When TiN(001)/a-SiO₂/TiN(001) stack with 1.7 excess O nm⁻² and an interstitial N (distance to the outermost electrode plane 2.0 Å, interface 1, sheet density 8.6×10¹³ cm⁻²) is calculated with PBEsol (remark: one site in one model), the ΔN_Bader of the electrode due to the defect (positive for electrons gained) is -1.47 and the net Bader charge of the N atom is -1.58 e. When La-for-Si substitution in the W(110)/a-SiO₂/W(110) stack (excess O: 1.8 nm⁻²) (3.0 Å from the electrode surface plane at interface 1, coordinated by 4 O, 8.8×10¹³ cm⁻²) is calculated with HSE06 (remark: one site in one model; the defect moves or rebonds away from this site; includes another atom's leaving its site), the ΔN_Bader of the electrode due to the defect (positive for electrons gained) is -0.40 and the net Bader charge of the La atom is 2.19 e.